Compound  Space group  Theory  Remark  Heat of formation [eV atom⁻¹]
Ti3AuN2  P63/mmc  MS2  doubtful: it includes the strain energy of another functional's geometry  -1.39